zinc sulfide (001) covered by platinum; r2SCAN; interfacial energy per unit area (γ_int) 0.901 J/m²
aluminum phosphide (110) covered by titanium monosilicide; r2SCAN; interfacial energy per unit area (γ_int) 1.35 J/m²
InAlP2(110) covered by zirconium disilicide; r2SCAN; interfacial energy per unit area (γ_int) 0.527 J/m²
SiGe(100) covered by lanthanum disilicide; r2SCAN; interfacial energy per unit area (γ_int) 0.755 J/m²
indium phosphide (100) covered by Gd3Si5; r2SCAN; interfacial energy per unit area (γ_int) -0.0754 J/m²
aluminum antimonide (110) covered by cadmium; r2SCAN; interfacial energy per unit area (γ_int) 0.505 J/m²
cadmium selenide (10-10) covered by nickel monoaluminide; r2SCAN; interfacial energy per unit area (γ_int) 1.27 J/m²
Nb5Si3 on Si(111); r2SCAN; interfacial energy per unit area (γ_int) 1.29 J/m²
aluminum phosphide (001) covered by niobium; r2SCAN; interfacial energy per unit area (γ_int) -0.282 J/m²
germanium(110) covered by hafnium; r2SCAN; interfacial energy per unit area (γ_int) -0.953 J/m²
VSi2 on ZnTe(001); r2SCAN; interfacial energy per unit area (γ_int) 1.78 J/m²
InAlAs2(001) covered by scandium arsenide; r2SCAN; interfacial energy per unit area (γ_int) 1.22 J/m²
silicon(100) covered by platinum; r2SCAN; interfacial energy per unit area (γ_int) -4.23 J/m²
Ni2Si on InAlP2(001); r2SCAN; interfacial energy per unit area (γ_int) 1.33 J/m²
Cd2SeTe(001) covered by titanium disilicide; r2SCAN; interfacial energy per unit area (γ_int) 1.02 J/m²
Tl on GaSb(001); r2SCAN; interfacial energy per unit area (γ_int) 0.467 J/m²